DFT results

When HCO adsorbed on Ru(0001) precovered with 1.3 cod per nm² (1.59 nm² cell, cod: 1,5-cyclooctadiene) is calculated with RPBE//rev-vdW-DF2 (remark: the same calculation in rev-vdW-DF2 missed its lab check on clean surfaces; an adsorbed state may be short-lived; the clean surface's cell may differ in width), the change in adsorption energy from the clean surface (positive if weaker) is 0.05 eV.